We ran SevenNet-l3i5+D3(BJ) (machine-learned potential) on HfSnS2Se2 [P3m1] (-2.25% uniaxial strain parallel to [11-20]) (remark: without LO-TO splitting) and found that its highest Γ-point phonon frequency is 320 1/cm. When LaCu2In [Fm-3m] (-4.5% uniaxial strain along [111]) is calculated with DFT (PBEsol) (remark: without LO-TO splitting), the highest Γ-point phonon frequency is 165 1/cm.